DFT results

HSE06 predicts that tetragonal sodium thallium niobium oxide (Na2TlNbO4) (I-42m) has a theoretical energy band gap of 4.57 eV.

PBEsol predicts that orthorhombic Pt-Ni-Ga compound Pt4NiGa (Cmmm) (spins alternating (001) planes) has an average DOS within approximately ±0.4 eV of the Fermi level of 0.885 states/eV per atom, a max. atomic spin moment ms of 0.000 Bohr magnetons and a ΔE relative to the ferromagnetic (FM) start of 3.01 meV per Ni atom.

WC predicts that In3Al2Sb3As2 (Cm) (remark: doubtful: it includes the strain energy of another functional's geometry) has an enthalpy of formation of -0.16 eV per atom.

r2SCAN gives cubic calcium scandium tantalum oxide (Ca2ScTaO6) (Fm-3m) (remark: doubtful: two programs disagree under PBEsol) a theoretical smallest valence-to-conduction band gap at the same k-point of 3.711 eV.

r2SCAN predicts that monoclinic ordered ZnHf0.5Zr0.5N2 (P2/m) has a static dielectric constant κ of 91.4.

AM05 predicts that tetragonal K4Cd4As2BiSb (I4mm) has a volume of 30.0 Å³ per atom.

PBEsol gives PtRuCu2Al6 (P3m1) an enthalpy of formation of -0.51 eV per atom.

MACE-MPA-0 (machine-learned potential) predicts that orthorhombic SbS3 (Cmcm) (remark: doubtful: it includes the strain energy of another functional's geometry) has an enthalpy of formation of 0.03 eV per atom.

PBEsol+D3(BJ) gives trigonal In3Al3P2As4 (P3m1) (+1.5% biaxial strain in the (0001) plane, other dimensions held) a hole eff. mass (directional harmonic avg.) of 0.148 m₀.

LMBJ gives tetragonal sodium cadmium indium sulfide (NaCd2InS4) (I-42m) a CBM effective mass of 0.32 m₀.

PBEsol predicts that Ti5MoCo4 (P4/mmm) (+2.25% biaxial strain in the (001) plane) has an average DOS within approximately ±0.2 eV of the Fermi level of 1.027 states/eV per atom, an E_strained − E_unstrained of 13.22 meV atom⁻¹ and a direction-averaged in-plane stress σip (positive for tension) of 7.516 GPa.

PET-OMAD-S (machine-learned potential) predicts that monoclinic lead selenide (Pb3Se4) (C2/m) has a lowest zone-centre optic mode frequency (negative when imaginary) of 39.08 1/cm.